Within transition-state theory on HSE06-D3(BJ)//r2SCAN+rVV10, the reaction O-[C8H11O2Si]* + Hf(NMe2)4 → O-Hf(NMe2)3* + [C8H11O2Si]NMe2 (Hf(NMe2)4 = tetrakis(dimethylamido)hafnium) at a full inhibitor layer of trimethoxy(phenyl)silane (bound by SiPh(OMe)3 + H* → SiC8H11O2* + CH4O; 2.1 per nm²), less one molecule per cell, on non-crystalline SiO$_2$ with 4.1 surface OH groups per square nanometer (1.45 nm² cell, gas at 10 Pa) (remark: not checked against measurements; from a constrained structure, not a true saddle; one patch of a glass that a learned potential made; the reference layer relaxed to a lower form; the slab has a lower form; with estimated vibrations) is found to have a common logarithm of the net per-site reaction rate in s⁻¹ at 150 °C, competition from other reactions ignored of -7.9, a common logarithm of the net per-site reaction rate in s⁻¹ at 250 °C, competition from other reactions ignored of -7.2 and a common logarithm of the net per-site reaction rate in s⁻¹ at 350 °C, competition from other reactions ignored of -6.8.
Within transition-state theory on r2SCAN+rVV10, the reaction ZrCl4 → ZrCl3* + Cl* at a full inhibitor layer of (dimethylamino)trimethylsilane (bound by SiMe3(NMe2) → SiC5H14N* + ½ H2; 2.0 per nm²) on clean W(110) (1.48 nm² cell, gas at 10 Pa) (remark: not checked against measurements; a higher saddle may lie on the way; an unconfirmed saddle; the inhibitors move aside, over an unknown barrier; the product can fall back, so it assumes a further step that takes 1 s; with estimated vibrations) is found to have a common logarithm of the net per-site reaction rate in s⁻¹ at 150 °C, competition from other reactions ignored of 4.2, a common logarithm of the net per-site reaction rate in s⁻¹ at 250 °C, competition from other reactions ignored of 4.0 and a common logarithm of the net per-site reaction rate in s⁻¹ at 350 °C, competition from other reactions ignored of 3.4.